With DD-PBE0 on HSE06 geometries, we obtain for Ga on Hf's site next to Y on Hf's site in HfZrO4 (space group Pc) (polar orthorhombic phase, Hf and Zr in alternate (001) planes, charge -1, spin 1/2, about C1 symmetry, nucleus: Y with 7 O at 2.15 to 2.52 Å, part of the defect, 2.52 Å from the atom with the most spin) (remark: a lower, rearranged state exists; the isotropic part lacks core polarization) a ⁸⁹Y isotropic hyperfine coupling constant of -0.38 MHz and a ⁸⁹Y uniaxial hyperfine constant (A∥ − a$_{iso}$)/2 of -1.18 MHz.
With DD-PBE0 on HSE06 geometries, we obtain for a carbon–yttrium defect pair (C$_{\mathrm{O}}$–Y$_{\mathrm{Al}}$) in α-aluminum(III) oxide (space group R$\bar{3}$c) (charge 0, spin 1, about C1 symmetry, nucleus: Y with 5 O at 2.06 to 2.33 Å and 1 C at 2.35 Å, part of the defect, 2.35 Å from the atom with the most spin) (remark: the isotropic part lacks core polarization) a ⁸⁹Y isotropic hyperfine coupling constant of -32.2 MHz and a ⁸⁹Y uniaxial hyperfine constant (A∥ − a$_{iso}$)/2 of -4.94 MHz.
Calculations on N on O's site next to N on O's site in cubic Y2O3 (space group Ia-3) (charge -1, spin 1/2, about C2 symmetry, nucleus: Y with 5 O at 2.25 to 2.35 Å and 1 N at 2.35 Å, 2.35 Å from the atom with the most spin, mean of 2 alike) with PBEsol on HSE06 geometries (remark: this charge is never the stable one; the isotropic part lacks core polarization) yield a ⁸⁹Y isotropic hyperfine coupling constant of -23.1 MHz and a ⁸⁹Y uniaxial hyperfine constant (A∥ − a$_{iso}$)/2 of -5.02 MHz.
Calculations on a fluorine–yttrium defect pair (F$_{\mathrm{O}}$–Y$_{\mathrm{Hf}}$) in hafnium(IV) silicate (HfSiO$_{4}$) (space group I4$_{1}$/amd) (charge +1, spin 1/2, about Cs symmetry, nucleus: Y with 7 O at 2.16 to 2.45 Å and 1 F at 2.30 Å, part of the defect, 2.45 Å from the atom with the most spin) with DD-PBE0 on HSE06 geometries (remark: the isotropic part lacks core polarization) yield a ⁸⁹Y isotropic hyperfine coupling constant of 3.02 MHz and a ⁸⁹Y uniaxial hyperfine constant (A∥ − a$_{iso}$)/2 of 0.06 MHz.
Calculations on a nitrogen–yttrium defect pair (N$_{\mathrm{O}}$–Y$_{\mathrm{Ge}}$) in hexagonal germanium(IV) oxide (charge 0, spin 1, about C1 symmetry, nucleus: Y with 5 O at 2.04 to 2.84 Å and 1 N at 2.56 Å, part of the defect, 2.56 Å from the atom with the most spin) with HSE06 (remark: the isotropic part lacks core polarization) yield a ⁸⁹Y isotropic hyperfine coupling constant of 0.85 MHz and a ⁸⁹Y uniaxial hyperfine constant (A∥ − a$_{iso}$)/2 of -0.24 MHz.
With HSE06, we obtain for a carbon–yttrium defect pair (C$_{\mathrm{N}}$–Y$_{\mathrm{Al}}$) in wurtzite aluminium nitride (space group P6$_{3}$mc) (charge 0, spin 1/2, about C3v symmetry, nucleus: Y with 4 N at 2.16 to 2.98 Å and 1 C at 2.22 Å, part of the defect, 2.22 Å from the atom with the most spin) (remark: the isotropic part lacks core polarization) a ⁸⁹Y isotropic hyperfine coupling constant of -134 MHz and a ⁸⁹Y uniaxial hyperfine constant (A∥ − a$_{iso}$)/2 of -12.4 MHz.
Calculations on Nb on Zr's site next to Y on Zr's site in monoclinic ZrO2 (space group P21/c) (charge -1, spin 1/2, about C1 symmetry, nucleus: Y with 7 O at 2.18 to 2.37 Å, part of the defect, 3.33 Å from the atom with the most spin) with HSE06 (remark: hardly checked against measurements for such a metal; the isotropic part lacks core polarization) yield a ⁸⁹Y isotropic hyperfine coupling constant of -1.60 MHz and a ⁸⁹Y uniaxial hyperfine constant (A∥ − a$_{iso}$)/2 of -0.17 MHz.
Calculations on an yttrium–yttrium defect pair (Y$_{\mathrm{La}}$–Y$_{\mathrm{La}}$) in hexagonal lanthanum sesquioxide (charge +1, spin 1/2, about Cs symmetry, nucleus: Y with 7 O at 2.22 to 2.89 Å, part of the defect, 2.56 Å from the atom with the most spin, mean of 2 alike) with HSE06 (remark: the isotropic part lacks core polarization) yield a ⁸⁹Y isotropic hyperfine coupling constant of 9.35 MHz and a ⁸⁹Y uniaxial hyperfine constant (A∥ − a$_{iso}$)/2 of 0.34 MHz.